DFT results

We ran r2SCAN meta-GGA on BaAl₂TeO₆ [C2/c] (600 K) and found that its cubic forces at classical thermal displacements percent of harmonic is 22, its four phonon percent of heat carrying phonons scattering is 21 and its tunnelling percent of conductivity is 26.
When ZrCoP [Pnma] is calculated with r2SCAN meta-GGA, the rms displacement along one axis at 0 K (Zr) is 0.032 Å, the rms displacement along one axis at 0 K (Co) is 0.039 Å and the rms displacement along one axis at 0 K (P) is 0.043 Å.
When NbFeAs [Pnma] is calculated with r2SCAN meta-GGA, the rms displacement at 298 K (Nb, a) is 0.072 Å, the rms displacement at 298 K (Nb, b) is 0.076 Å, the rms displacement at 298 K (Nb, c) is 0.071 Å, the rms displacement at 298 K (Fe, a) is 0.076 Å, the rms displacement at 298 K (Fe, b) is 0.090 Å and the rms displacement at 298 K (Fe, c) is 0.074 Å.
We ran r2SCAN+U on double perovskite Sm₂NiMnO₆ (300 K) and found that its cubic forces at classical thermal displacements percent of harmonic is 14, its four phonon percent of heat carrying phonons scattering is 4 and its tunnelling percent of conductivity is 5.